Computed values

clean Cu(111) surface after addition of 6.1 O/nm², recoil ejection of O from the surface, kick along the outward normal to the O atom, which has 3 O-Cu bonds to the surface and is outermost, 0.66 nm² cell at 0 K by r2SCAN molecular dynamics (remark: this method missed its lab check on differences between elements' cohesive energies) -> minimum recoil energy for ejection 4.67 eV, recoil-threshold to frozen-atom-removal energy ratio 1.04
SiH2I(ads) on (Co,Si)-terminated CoSi(100) with CH2CHCH2(ads) already present at 3.4 nm⁻², 1.17 nm² cell by rev-vdW-DF2 (remark: the layer rearranges into a higher form than its reference, and a lower one may exist) -> adsorbate net charge from Bader charge analysis 0.01 e, change in surface work function after adsorption 0.15 eV, top harmonic vibrational frequency of the adsorbed species 2158 cm-1
clean GaAs(001)-β2(2×4), reaction H2O(g) → OH* + H* (dissociative adsorption; OH goes to the Ga atom and H to the As atom) at a threefold atom at the trench's edge and the dimer atom that it bears (bare Ga and bare As), 2.55 nm² cell by transition-state theory on rev-vdW-DF2//r2SCAN+rVV10 (remark: r2SCAN+rVV10 missed its lab check on barriers) -> lg(r/s⁻¹) per free surface site, gas → TS, 1 Torr, 400 °C -1.0, lg(r/s⁻¹) per free surface site, gas → TS, 1 Torr, 550 °C -0.3, lg(r/s⁻¹) per free surface site, gas → TS, 1 Torr, 700 °C 0.2, log10 of the rate coefficient in s⁻¹ for crossing the barrier out of the adsorbed state at 400 °C 4.8, log10 of the rate coefficient in s⁻¹ for crossing the barrier out of the adsorbed state at 550 °C 6.3, log10 of the rate coefficient in s⁻¹ for crossing the barrier out of the adsorbed state at 700 °C 7.3
the reaction AlH3Br* → AlH2Br* + H* on Al-terminated D023-ZrAl3(110) by harmonic transition-state theory on RPBE//rev-vdW-DF2 -> log10 of the forward rate constant in s⁻¹ at 200 °C 12.6, log10 of the forward rate constant in s⁻¹ at 300 °C 12.7, log10 of the forward rate constant in s⁻¹ at 400 °C 12.8, 300 °C reverse rate constant per site at unit coverages, log10(k/s⁻¹) 9.6